Computed values

| Crystal | Case | Functional | Remark | Result |
|---|---|---|---|---|
| α-Ga2O3 (R-3c) with Zr on 1.56% of the Ga sites (6.5×10²⁰ cm⁻³) | periodic array of neutral dopants, at the undoped r2SCAN lattice, no spin-orbit coupling | r²SCAN | not checked against measurements | dopant scattering potential for electrons (rms matrix element times cell volume, between states 0.59 Å⁻¹ apart and 1.04 eV from the band edge) 25 eV Å³ |
| gas-phase abstraction step Cu(iPr-AMD) + NH2 → Cu(CH3CH(CH2)NC(CH3)NCH(CH3)CH3) + NH3 | iPr-amd: N,N'-diisopropylacetamidinate | transition-state theory with Eckart tunneling on PBE0-D3(BJ)//ωB97X-D3(BJ) | not checked against measurements; overstated, as the saddle lies below the reactants; the pair may be trapped as a complex | log10 of the rate constant in cm³ molecule⁻¹ s⁻¹ (100 °C, high-pressure limit) -9.2; log10 of the rate constant in cm³ molecule⁻¹ s⁻¹ (200 °C, high-pressure limit) -9.2; log10 of the rate constant in cm³ molecule⁻¹ s⁻¹ (300 °C, high-pressure limit) -9.2; log10 of the rate constant in cm³ molecule⁻¹ s⁻¹ (400 °C, high-pressure limit) -9.1 |
| CH3OH* dissociation to CH2OH* + H* on CO/Mo(110) with 7.1 CO species/nm² | 1.12 nm² cell | harmonic transition-state theory on optB88-vdW//rev-vdW-DF2 | the same calculation in rev-vdW-DF2 missed its lab check on clean surfaces' barriers | log10 of the forward rate constant in s⁻¹ (200 °C) 4.3; log10 of the forward rate constant in s⁻¹ (300 °C) 5.7; log10 of the forward rate constant in s⁻¹ (400 °C) 6.6; log10 of the backward rate constant in s⁻¹ (300 °C, per site at unit coverages) 5.7 |
| reaction AlH3(N(CH3)3)* → AlH3* + N(CH3)3* on Al-terminated RuAl(100) precovered with 2.5 acac per nm² | 1.61 nm² cell, acac: acetylacetonate | RPBE//rev-vdW-DF2 | the barrier may be too high, as the path starts above the reactants' lowest state; the clean surface's cell may differ in width | energy of the transition state less that on the clean surface, both relative to the gas 1.50 eV |